Computed values

formula; symmetry; case; functional; remark; result
4H-silicon carbide; -; Fe interstitial defect (Fe_i), overall spin moment 3 μB when the defect charge is +1, 2 μB when it is 0, metastable arrangement when it is +1; HISS; such values missed their lab check; "Franck–Condon relaxation energy in charge state +1 after a vertical transition from charge state 0 0.43 eV; Huang–Rhys S of the final charge state +1 after a vertical transition at the geometry of charge state 0 6.6; ħω_eff, charge state q = +1, along the +1/0 configuration coordinate 58 meV; Franck–Condon relaxation energy in charge state 0 after a vertical transition from charge state +1 0.42 eV; Huang–Rhys S of the final charge state 0 after a vertical transition at the geometry of charge state +1 6.3; ħω_eff, charge state q = 0, along the +1/0 configuration coordinate 59 meV"
zinc-blende ZnS; -; H interstitial defect (H_i), ground-state structure at each charge state q; HSE; not checked against measurements; "V_rel (q = -1, E_F = VBM) 3.8 Å³; trace of the relaxation volume tensor for q = -1, E_F at the CBM -6.3 Å³; lower bound over defect orientations of the formation energy change per unit tensile biaxial strain in the (001) plane, charge -1, Fermi level at VBM -17 meV/%; upper bound over defect orientations of the formation energy change per unit tensile biaxial strain in the (001) plane, charge -1, Fermi level at VBM -11 meV/%; strain derivative of the defect formation energy for uniaxial stress along [110] (tensile strain positive), charge state -1, E_F at the VBM, minimum over defect orientations -17 meV/%; maximum strain derivative of the defect formation energy over orientations, uniaxial tension along [110], charge state -1, Fermi level at the VBM 6 meV/%"
NH3* → NH2* + H* on Ru/Si-terminated RuSi(110) with the CsCl structure; -; -; optB88-vdW//rev-vdW-DF2; the same calculation in rev-vdW-DF2 missed its lab check; "E_TS − E_IS, with the adsorbed reactant as initial state 1.37 eV; E_a,app (from the gas-phase reactant) 0.41 eV"
gas-phase dissociative ionization e⁻ + B(OiPr)2 → B(OiPr)⁺ + OiPr + 2 e⁻; -; -; B2GP-PLYP-D3(BJ)//ωB97X-D3(BJ); not checked against measurements; thermochemical onset at 0 K 12.17 eV
isolated system of one neutral ruthenium atom and one neutral indium atom; -; most stable electronic state found, E = 0 for the dissociated atoms; scalar-relativistic Hartree-Fock; not checked against measurements; "E_int at R = 0.35 Å 8478.7 eV; E_int at R = 0.4 Å 5820.3 eV; E_int at R = 0.45 Å 4176.2 eV; E_int at R = 0.5 Å 3097.9 eV; E_int at R = 0.6 Å 1776.4 eV; E_int at R = 0.7 Å 1021.8 eV"
gas-phase dissociative electron attachment e⁻ + Ir(MeCp)(CO) → Ir(MeCp)⁻ + CO; -; -; PBE0-D3(BJ)//ωB97X-D3(BJ); "not checked against measurements; a ground state's spin is unsure"; thermochemical onset at 0 K 2.10 eV
dissociation of Mo(O)HCl into Mo(O)H and Cl in the gas phase; -; -; B2GP-PLYP-D3(BJ)//ωB97X-D3(BJ); not checked against measurements; D_0 4.73 eV
amorphous In-Ga-Zn oxide (In:Ga:Zn = 3:1:1); -; "In atom (neighbours O at 2.05, 2.14, 2.19 and 2.30 Å; nearest metal Zn at 3.01 Å; 2.12 Å from the defect) with the most spin in its sphere at an O vacancy (charge +1; the missing O was bonded to 4 In; nearest metals In at 2.1 Å, In at 2.2 Å, In at 2.5 Å, In at 2.6 Å and In at 3.6 Å)"; HSE06 on r2SCAN geometries; "not checked against measurements; a learned potential made the glass; the structure isn't a minimum in HSE06; this method's Ga and In couplings were 30 to 70% too small in two measured radicals; the isotropic part lacks core polarization; this form is never the stable one in HSE06"; "isotropic hyperfine parameter a for In-115 2183 MHz; principal ¹¹⁵In hyperfine coupling constant of least magnitude 2106 MHz; ¹¹⁵In hyperfine interaction along the principal axis of second-strongest coupling 2108 MHz; principal value of A(¹¹⁵In) with the largest magnitude 2335 MHz"
amorphous SiO2 (4.1 OH/nm²) after the reaction O-H* + Ru(PhEt)(Et-chd) → O-Ru(PhEt)(Et-chd·H)*; -; reaction Ru(PhEt)(Et-chd·H)* + H2 → RuH(PhEt)(Et-chd·H)* + H* (with that H on an atom that held the fragment), supercell area of 1.45 nm²; optB88-vdW//r2SCAN+rVV10; "not checked against measurements; a lower path may exist; one patch of a glass that a learned potential made; other bonds change too; the precursor's own reaction is doubtful; the saddle may be that of another motion; the slab has a lower form"; "activation energy E_a referenced to the adsorbed state 0.80 eV; ΔE‡ relative to the separated reactants 0.69 eV"
scandium-doped ZrO2 in the polar Pca2_1 phase, Sc on 12.5% of cation sites with compensating V_O on 3.12% of O sites; -; fully relaxed, one Zr28Sc4O62 special quasirandom structure (SQS), single-domain, x_1 along the long axis and x_3 along P, with P referenced to fluorite; r2SCAN+rVV10; "not checked against measurements; the polar phase is strongly distorted"; "piezoelectric tensor component e31 1.83 C m⁻²; piezoelectric tensor component e32 -1.68 C m⁻²; piezoelectric tensor component e15 0.11 C m⁻²; piezoelectric tensor component e24 0.92 C m⁻²"
2H-tungsten disulfide; P6_3/mmc; pair made of a C-on-S substitution and a H interstitial defect (C_S–H_i), 2H polytype, at the measured lattice, charge -1, atom: C with 1 H at 1.09 Å and 3 W at 2.11 Å, part of the defect; HSE06 ΔSCF on r2SCAN geometries; such values missed their lab check; ΔE_B(C 1s) relative to C_S (q = -2) 1.22 eV
isolated system of one neutral strontium atom and one neutral yttrium atom; -; head-on impact, CM-frame energies, lowest electronic state obtained; scalar-relativistic PBE0; not checked against measurements; "distance of closest approach at 1000 eV 0.640 angstrom; distance of closest approach at 3000 eV 0.459 angstrom"
tetragonal Al3Nb (niobium trialuminide); I4/mmm; random distribution of interstitial oxygen, DO22 structure, 6.2 defects/100 lattice sites, stationary atoms, avg. over all directions; LDA + Kubo-Greenwood on PBEsol geometries; "not checked against measurements; over 15% unsure, as the sampled cells differ; the extrapolation to zero broadening is over 20% unsure; the cells have too few levels near the Fermi level for a sure extrapolation; the true value may be far higher, owing to localization; the host has few or slow carriers, so it may be off severalfold"; "ρ_0 427 μΩ-cm; residual electrical resistivity normalized by defect concentration 68 μΩ cm per % of sites"
O2 on Se's site in free-standing monolayer PdSe2 (pentagonal); -; -; rev-vdW-DF2; -; most stable charge state for E_F at midgap 0.00 e
ring-opening step cyclo[CCCCHCH]* → CCHCHCC* on Al/Ir-terminated IrAl(110); -; -; harmonic transition-state theory on optB88-vdW//rev-vdW-DF2; the same calculation in rev-vdW-DF2 missed its lab check on barriers; "log₁₀ of the forward rate constant k_f (s⁻¹) at 200 °C 5.3; log₁₀ of the forward rate constant k_f (s⁻¹) at 300 °C 6.7; log₁₀ of the forward rate constant k_f (s⁻¹) at 400 °C 7.8; base-10 logarithm of the reverse reaction rate constant in s⁻¹ at 300 °C -2.2"
gas-phase reaction WF6 + Si(OH)2(OSiH3)2 → W(OSi(OH)(OSiH3)2)F5 + HF; -; "second reactant: a molecular model of a geminal silanol; surface modeled: silica"; transition-state theory with Eckart tunneling on ωB97M-V//ωB97X-D3(BJ); not checked against measurements; "common logarithm of the high-pressure limiting rate coefficient in cm³ molecule⁻¹ s⁻¹ at 100 °C -23.5; common logarithm of the high-pressure limiting rate coefficient in cm³ molecule⁻¹ s⁻¹ at 200 °C -21.9; common logarithm of the high-pressure limiting rate coefficient in cm³ molecule⁻¹ s⁻¹ at 300 °C -20.9; common logarithm of the high-pressure limiting rate coefficient in cm³ molecule⁻¹ s⁻¹ at 400 °C -20.1"
CCHCHCCHC(ads) → CCHCHC(ads) + CHC(ads) on Rh(111); -; -; optB88-vdW//rev-vdW-DF2; the same calculation in rev-vdW-DF2 missed its lab check; E_TS − E_IS, with the adsorbed reactant as initial state 1.51 eV
SiH2I2 on clean Si0.5Ge0.5(100), p(2×2) reconstruction with asymmetric (buckled) dimers; -; coverage 0.82 per nm², reacted: split into SiH2I (on Ge and Si) and I (on Si), 1 I-Si bond opened; RPBE-D3//r2SCAN+rVV10; "the same calculation in r2SCAN+rVV10 missed its lab check; one random arrangement of the alloy; other products may be lower"; reactive chemisorption energy, gas-phase reference (negative = exothermic) -2.32 eV
H-passivated Si(001)-2×1, except at the reaction site, with a single subsurface Ga atom just below that site; -; reaction Si2H6(g) → SiH3* + SiH3* (dissociative adsorption) at the two atoms of one dimer (bare Si and bare Si), surface supercell of 2.36 nm²; RPBE//r2SCAN+rVV10; not checked against measurements; "ΔE_ads before reaction (negative if bound) 0.31 eV; E_rxn (product vs. separated reactants) -1.31 eV"
electron-impact ion-pair formation of Li⁺ and Br⁻ from gas-phase LiBr; -; -; r2SCAN-D4//ωB97X-D3(BJ); not checked against measurements; thermochemical onset at 0 K 6.24 eV
polar orthorhombic HfO2 doped with 6.25% Sc (cation-site basis) with both compensating (1.56%) and uncompensated (3.12%) vacancies on the O sites; -; cell and ions relaxed to zero stress, single Hf30Sc2O61 SQS cell; GGA-PBEsol; not checked against measurements; theoretical electronic band gap (counting any defect levels) 1.3 eV
bixbyite indium oxide; Ia-3; Y-on-In substitution (YIn), charge +1, spin 1/2, on the In site with 6 O at a mean 2.19 Å, about C2 symmetry, nucleus: In with 6 O at 2.16 to 2.24 Å, 2.24 Å from the atom with the most spin, mean of 2 alike; PBEsol on HSE06 geometries; -; "¹¹⁵In nuclear quadrupole coupling constant 145 MHz; integrated spin magnetization in the atom's Voronoi volume -0.003 electrons"
amorphous oxide with a metal composition of In:Ga:Zn = 1:2:1; -; "Zn atom (bonded to 4 O; 2.45 Å from the defect) at interstitial H (charge -1; as a hydroxyl; nearest metals Zn at 2.4 Å, Ga at 2.5 Å, Zn at 2.6 Å, Ga at 2.7 Å and Zn at 2.7 Å)"; LAK on r2SCAN geometries; "such values missed their lab check; a learned potential made the glass; it may ionize in a larger cell; metals trap two of the electrons, and in HSE06 such forms are almost never as stable as charge +1"; ⁶⁷Zn C_Q 17.1 MHz
amorphous Si3N4 with surface densities of 4.3 NH2 and 4.3 NH per nm²; -; "reaction C7H5O2* + H* → C6H6 + CO2* at a full inhibitor layer of benzoic acid (bound by PhCOOH + NH2* → C7H5O2* + NH3; 4.3 per nm²), supercell area of 1.16 nm²"; transition-state theory on HSE06-D3(BJ)//r2SCAN+rVV10; "r2SCAN+rVV10 missed its lab check on layers' densities and losses; its edge-sharing tetrahedra may be unusually reactive; one patch of a glass that a learned potential made; the loss may only thin the layer; the slab has a lower form; with estimated vibrations"; "log10 of the site-normalised net rate (s⁻¹) at 150 °C, parallel reactions not considered -34.2; log10 of the site-normalised net rate (s⁻¹) at 250 °C, parallel reactions not considered -25.1; log10 of the site-normalised net rate (s⁻¹) at 350 °C, parallel reactions not considered -18.8; log10 of the site-normalised net rate (s⁻¹) at 450 °C, parallel reactions not considered -14.3"